At the DFT (r2SCAN) level, Sc2HfB6 (P6/mmm, No. 191) shows an enthalpy of formation of -0.97 eV/atom.

According to r2SCAN+U, K4PaU3O12 (Im-3m, No. 229) has an enthalpy of formation of -3.25 eV/atom.

At the DFT (r2SCAN) level, Ni5Pt2Cu (I4/mmm, No. 139) shows a DOS at E_F with SOC of 1.15 per eV per atom and a cohesive energy E_c including the spin-orbit interaction of 4.63 eV/atom.

At the DFT (r2SCAN) level, Ca6RuN5 (Cmcm, No. 63) shows an electron effective mass along c of 1.9 m₀, an effective electron mass in the a direction of 2.2 m₀ and an electron effective mass along [010] of 45 m₀.

According to r2SCAN+rVV10, RbScI4 (C2/c, No. 15) has an enthalpy of formation of -1.48 eV/atom.

According to r2SCAN+rVV10, CsAgCmSe3 (Cmcm, No. 63) has a m(Ag) of -0.11 μ_B and a Cm magnetic moment of 6.65 μ_B.

At the DFT (r2SCAN) level, Ba6Ag2As (P21/c, No. 14) shows a nearest-neighbour bond length d(Ba–As) of 3.18 angstrom and a nearest-neighbour bond length d(Ba–Ag) of 3.42 angstrom.

According to DFT (r2SCAN), Hf5ZrIn6 (Cmmm, No. 65) has a bare intraband plasma frequency ħω_p of 5.05 eV, a smallest principal value of unscreened ħω_p of 4.08 eV, a first (lowest) plasmon energy of 14.14 eV, a percentage of solar radiation absorbed by an opaque slab of 47 %, a daylight transmittance of a 10 nm film of 27 % and a spectral width of the indefinite-permittivity range of 0.00 eV.

At the DFT (r2SCAN) level, Mg2Pd8Sb (C2/m, No. 12) shows an atomic volume of 15.7 Å^3/atom.

According to DFT (r2SCAN), SrHgAl (Imm2) has a calculated energy gap of 0.00 eV.

According to DFT (r2SCAN), Y2Au6Ga (P-3m1, No. 164) has an unscreened plasma frequency of 4.73 eV, a √⟨v_F²⟩ of 6.67 ×10⁵ m/s, a product of electrical resistivity ρ and carrier mean free path λ of 16.2 ×10⁻¹⁶ Ω m², a smallest intraband plasma frequency of 4.21 eV, a maximum Drude plasma frequency of 4.97 eV and a ρ × λ (best axis) of 15.3 ×10⁻¹⁶ Ω m².

According to DFT (r2SCAN), K3TlLa2O6 (C2/m, No. 12) has a nearest-neighbour bond length d(Tl–O) of 2.37 angstrom, a nearest-neighbour bond length d(La–O) of 2.45 angstrom and a nearest-neighbour bond length d(K–O) of 2.76 angstrom.

At the DFT (r2SCAN) level, Mn2CuZn6 (P6/mmm, No. 191) shows a bulk modulus B of 101 GPa.

According to r2SCAN+rVV10, C6H7N5O4S (P-1, No. 2) has a nearest-neighbour bond length d(O–S) of 1.45 angstrom.

According to DFT (r2SCAN), RbNaAgH3 (P21/m, No. 11) has a calculated energy gap of 2.82 eV.

At the r2SCAN+rVV10 level, PuCl4 (P2/c, No. 13) shows an effective density of states in the valence band at 300 K of 1.8e+20 cm^-3, a VB1–VB2 splitting in the spin channel of the VBM of 0.00 eV and a depth of the opposite-spin valence-band top below the VBM of 0.54 eV.